At the HSE06 level, cubic double perovskite ZnUBa$_2$O$_6$ (under biaxial strain of +4.5% in the (001) plane, other dimensions fixed) shows a theoretical band gap of 3.60 eV.